diamond cubic Si (Fd-3m, cubic), defect pair of a substitutional aluminum atom and a substitutional antimony atom, charge 0, atom: Sb with 3 Si at 2.54 to 2.55 Å and 1 Al at 2.61 Å, part of the defect by PBEsol ΔSCF on r2SCAN geometries (remark: such values missed their lab check, which had only other elements; one k-point can split like atoms by about 0.3 eV) -> ΔEB(Sb 3d) relative to Sb_Si (q = +1) -0.61 eV